Q: What does r2SCAN+U ΔSCF give for triclinic BeCaSiO4 (No. 1)?
A: The Stokes shift ΔS of Eu²⁺ is 0.55 eV.